PET-OMat-S (machine-learned potential) gives Au_Zn in zinc orthosilicate (Zn2SiO4) (space group No. 122) (1 out of 8) a substitution energy E_sub of 4.51 eV.

DFT-LDA predicts that substitutional vanadium on the titanium site in TiCuAl4 (space group No. 129) (1 out of 4) (remark: doubtful: it includes the strain energy of another functional's geometry) has a substitution energy E_sub of 0.47 eV.

GGA-PBEsol gives Bi_Sn (8-fold site) in Sn2Ge2SeTe3 (space group No. 6) (1 out of 8) (remark: doubtful: it includes the strain energy of another functional's geometry) a substitution energy E_sub of 0.58 eV.

PBE+D3(BJ) gives N substituting for Se (next to 3 Mo) in MoWS2Se2 (space group P3m1) (1 in 8) a substitution energy E_sub of 1.25 eV.

r²SCAN predicts that Sn_As in BaCu2As2 (space group No. 139) (1 out of 10) has a substitution energy E_sub of 0.71 eV.

GGA-PBEsol gives B_C (next to 2 Hf and 4 Zr) in HfZr4C2N3 (space group No. 8) (1 out of 6) (remark: doubtful: it includes the strain energy of another functional's geometry) a substitution energy E_sub of 0.93 eV.

GGA-PBEsol gives Cl_S (next to 2 Mo and 1 Re) in MoReS2Te2 (space group No. 44) (1 out of 8) a substitution energy E_sub of 0.57 eV.

GGA-PBE gives W_Mo in MoCo2 (space group No. 141) ((001)-oriented, in-plane biaxial strain of -1.2%, 1 of 8 sites doped) (remark: doubtful: it includes the strain energy of another functional's geometry) a substitution energy E_sub of -0.05 eV.